Computed values

- PtNiSi₂ (No. 31): PBE N(E) within ~0.2 eV of E_F 0.291 states/eV per atom
- Ta₅Al₂C₃ (No. 166): AM05 N(E) within ~0.2 eV of E_F 0.198 states/eV per atom
- Ba₂TiTaO₆ (No. 123), at a pressure of 12 GPa: PBEsol N(E) within ~0.2 eV of E_F 0.186 states/eV per atom
- MnCrS₂Br₂, 2D form, using the CoCrS₂Br₂ cell parameters: AM05 N(E) within ~0.2 eV of E_F 0.561 states/eV per atom, degree of spin polarisation around E_F -21.72 %, maximum local spin moment 3.042 Bohr magnetons
- NbSb₂ (No. 12), +0.8% (010) biaxial strain: PBEsol (remark: doubtful) N(E) within ~0.2 eV of E_F 0.166 states/eV per atom
- MnCoPd₃Cu₃ (No. 115): PBEsol N(E) within ~0.2 eV of E_F 1.136 states/eV per atom, degree of spin polarisation around E_F -72.79 %, maximum local spin moment 3.794 Bohr magnetons
- Au2In3Sn (R3m): WC N(E) within ~0.2 eV of E_F 0.358 states/eV per atom
- Hf₂Si (No. 140): PBEsol N(E) within ~0.2 eV of E_F 0.408 states/eV per atom, free-carrier plasma energy averaged over all directions 3.630 eV, ħω_p,ab 2.809 eV, unscreened plasma frequency along c 4.873 eV, orientation-averaged ρλ product 18.80 10⁻¹⁶ Ω m², in-plane ρ_0 × λ (⊥ c) 29.24 10⁻¹⁶ Ω m²
- Mo3Ag (P2/m), +3% uniaxial strain along [100]: LDA N(E) within ~0.2 eV of E_F 0.749 states/eV per atom, E_strained − E_unstrained 4.963 meV atom⁻¹, uniaxial normal stress (compression negative) 2.964 GPa
- Fe2CoPt3Ni2 (Pmm2), +6.75% shear strain between [001] and [010]: LDA N(E) within ~0.2 eV of E_F 0.822 states/eV per atom, degree of spin polarisation around E_F -46.11 %, maximum local spin moment 2.970 Bohr magnetons
- TaWSe₂Te₂ (No. 156): r²SCAN+D3(BJ) N(E) within ~0.2 eV of E_F 0.472 states/eV per atom
- body-centered cubic Ta: PBEsol+SOC N(E) within ~0.2 eV of E_F 1.360 states/eV per atom, mean Fermi speed 5.951 10⁵ m/s
- VMoC₂ (No. 123), using the VNbC₂ cell parameters: PBE N(E) within ~0.2 eV of E_F 0.617 states/eV per atom, mean Fermi speed 5.017 10⁵ m/s, shear modulus (VRH average) 168.6 GPa, VRH Young's modulus 415.1 GPa, c11 477.5 GPa, c12 163.3 GPa
- Zr₂PtNiSi₄ (No. 6), -2% (001) biaxial strain: PBE N(E) within ~0.2 eV of E_F 0.268 states/eV per atom, E_strained − E_unstrained 8.632 meV atom⁻¹, average in-plane stress (tensile positive) -4.542 GPa
- L12 NbCo₃ (No. 221), -3% (001) biaxial strain: SCAN N(E) within ~0.2 eV of E_F 0.726 states/eV per atom, mean Fermi speed 2.974 10⁵ m/s
- LiCuO₂ (No. 156): PBEsol N(E) within ~0.2 eV of E_F 1.109 states/eV per atom, mean Fermi speed 1.262 10⁵ m/s
- NdRh₃C (No. 221), +1.5% biaxial strain in (001), no Poisson relaxation: PBE (remark: doubtful) N(E) within ~0.2 eV of E_F 4.533 states/eV per atom
- HfVS₄ (No. 164), -3.6% biaxial strain in (0001), no Poisson relaxation: rev-vdW-DF2 (remark: doubtful) N(E) within ~0.2 eV of E_F 0.327 states/eV per atom, maximum local spin moment 0.829 Bohr magnetons, E_strained − E_unstrained 28.40 meV atom⁻¹
- Ag₃Zn₃Ge₂ (No. 25), +0.8% (001) biaxial strain: PBE N(E) within ~0.2 eV of E_F 0.357 states/eV per atom, E_strained − E_unstrained 0.545 meV atom⁻¹, average in-plane stress (tensile positive) 0.552 GPa
- TaTi₄C₅ (No. 139), +0.8% (100) biaxial strain: r2SCAN N(E) within ~0.2 eV of E_F 0.202 states/eV per atom
- HfTaO₄ (No. 115): PBEsol N(E) within ~0.2 eV of E_F 0.672 states/eV per atom
- A15 V3Si (Pm-3n), at 4 GPa: PBEsol N(E) within ~0.2 eV of E_F 1.502 states/eV per atom
- Pd₃Cu₃Sb₂ (No. 25), using the Ag₃Cu₃Sb₂ cell parameters: LAK N(E) within ~0.2 eV of E_F 0.396 states/eV per atom
- Pt: LDA N(E) within ~0.2 eV of E_F 1.736 states/eV per atom, mean Fermi speed 4.438 10⁵ m/s, shear modulus (VRH average) 73.42 GPa, VRH Young's modulus 204.2 GPa, c11 385.8 GPa, c12 272.7 GPa; vs measured: shear modulus = 61 GPa (fcc, commercial purity), Young's modulus = 168 GPa (isotropic), C11 = 346.7 GPa (fcc, 298 K), C12 = 250.7 GPa (single crystal, 300 K)
- WReS₂Se₂ (No. 187): r2SCAN N(E) within ~0.2 eV of E_F 0.307 states/eV per atom, degree of spin polarisation around E_F 58.68 %, maximum local spin moment 0.613 Bohr magnetons
- ordered Hf₀.₅Zr₀.₅N (No. 187), +1% [11̄00] uniaxial strain, lateral dimensions fixed: WC N(E) within ~0.2 eV of E_F 0.261 states/eV per atom
- TiVCu₃In₃ (No. 99): PBEsol N(E) within ~0.2 eV of E_F 0.725 states/eV per atom
- LiPd (No. 187): r2SCAN N(E) within ~0.2 eV of E_F 0.283 states/eV per atom, mean Fermi speed 8.044 10⁵ m/s
- TiPtNi₂Si₄ (No. 6): r2SCAN N(E) within ~0.2 eV of E_F 0.416 states/eV per atom
- Cr₃Re₇ (No. 156): r2SCAN N(E) within ~0.2 eV of E_F 1.042 states/eV per atom
- YGa₃ (No. 221): PBEsol N(E) within ~0.2 eV of E_F 0.403 states/eV per atom
- TiTaGeSi3 (C2), -2.4% biaxial strain in the (100) plane: PBE N(E) within ~0.2 eV of E_F 0.263 states/eV per atom, E_strained − E_unstrained 20.42 meV atom⁻¹, average in-plane stress (tensile positive) -9.471 GPa